a nonpolar o-phase (Pbcn) ZrO2 (100) film with 8 layers of metal ions and vacuum on both sides (indexing cell: 5.0 × 5.6 × 5.2 Å, adsorbates: none) was studied in one-shot HSE06 on r²SCAN+rVV10 orbitals and geometries (remark: not checked against measurements; the Pbcn crystal isn't quite a minimum; it may have no barrier to the lower form; only metastable; the k-mesh can miss a band edge), where its electron affinity from the bulk CBM, averaged over both surfaces equals 2.46 eV.
Within r²SCAN+rVV10, an isolated slab with 5 metal-atom layers built from bulk P21/c HfO2 in the (001) orientation (zero adsorbate coverage) (remark: not checked against measurements; the k-mesh can miss a band edge) is found to have an electron affinity from the bulk CBM, averaged over both surfaces of 3.23 eV.
Within r²SCAN+rVV10, a slab model of the orthorhombic Pca21 Hf0.5Zr0.5O2 (011) surface (free-standing, 4 cation layers) (polarization along c, alternating Hf and Zr planes, 1 F⁻ adsorbed on the positive surface and as many O replaced by F on the negative surface per 37 Å² cell) (remark: not checked against measurements; the k-mesh can miss a band edge) is found to have an electron affinity from the bulk CBM at the positive polar surface of 3.98 eV and a χ (bulk CBM, P⁻ surface) of 2.11 eV.